## PuI$_{3}$ (Cmcm, #63), 2D sheet, thickness 1 layer
rVV10 results
remark: doubtful
vacuum work function: 5.5 eV